Computed values

DD-PBE0 on HSE06 geometries run on C (space group Fd-3m), B on C's site next to O on C's site, charge -2, spin 1/2, about C1 symmetry, nucleus: C with 4 C at 1.53 to 1.55 Å, 2.33 Å from the atom with the most spin, the lower in isotropic coupling's size of 2 such finished: isotropic ¹³C hyperfine coupling constant = 39.5 MHz, dipolar part of the ¹³C hyperfine interaction, (A∥ − A_iso)/2 = 3.23 MHz, spin-up minus spin-down electron count in the atom's Voronoi cell = 0.031 electrons
DD-PBE0 on HSE06 geometries run on zinc-blende SiC, Si_C, 3C polytype, charge +1, spin 1/2, about Cs symmetry, nucleus: C with 4 Si at 1.88 to 1.89 Å, 3.12 Å from the atom with the most spin finished: isotropic ¹³C hyperfine coupling constant = 3.90 MHz, dipolar part of the ¹³C hyperfine interaction, (A∥ − A_iso)/2 = 4.02 MHz, spin-up minus spin-down electron count in the atom's Voronoi cell = 0.036 electrons